Computed values

1. diamond cubic Si [#227], complex of a substitutional Sn impurity and a substitutional Pt impurity (Sn(Si)–Pt(Si)), charge -1, spin 1/2, about C1 symmetry: PBEsol on HSE06 geometries (remark: not a gapped ground state in this method; sensitive to the k-mesh) N↑ − N↓ summed over all Pt atoms 0.09 electrons, N↑ − N↓ summed over all Si atoms 0.90 electrons, N↑ − N↓ summed over all Sn atoms 0.01 electrons